Computed values

When Ni6CuCo (P4/mmm, No. 123) is calculated with PBEsol+DMFT, the calculated electronic band gap is 0.00 eV.
We ran PBEsol on Cs2NaGaBr6 (Fm-3m) (on the lattice of Cs2NaInBr6) and found that its Voigt–Reuss–Hill shear modulus is 7.83 GPa, its Young's modulus (Voigt–Reuss–Hill average) is 19.58 GPa, its elastic constant C11 is 25.42 GPa, its elastic constant C12 is 6.88 GPa and its elastic constant C44 is 6.99 GPa.
When CaZrSiGeO7 (P1) (-2.4% biaxial strain in the (001) plane) is calculated with SG4, the strain energy per atom is 10.41 meV/atom and the average in-plane stress (tensile positive) is -5.181 GPa.
We ran r2SCAN on Eu3HgSTe3 (R3m, No. 160) (+3% isotropic strain within the (11-20) plane) and found that its atomic volume is 32.4 Å³/atom.
When LaOs2Ge2 (I4/mmm, No. 139) (same cell size and shape as PuOs2Ge2) is calculated with LDA, the density of states within about 0.2 eV of the Fermi energy is 0.503 states/eV per atom.
When Ba2TiTaO6 (Fm-3m) (at 4.5 GPa) is calculated with r2SCAN-L, the density of states within about 0.2 eV of the Fermi energy is 0.225 states/eV per atom.
When Y2Ag (P-62m) (at 1 GPa) is calculated with PBEsol, the calculated electronic band gap is 0.00 eV.
We ran PET-OMAD-S (machine-learned potential) on YAg2Pb2 (I4/mmm, No. 139) and found that its lowest ω_opt(Γ) (< 0 if imaginary) is 30.15 cm⁻¹.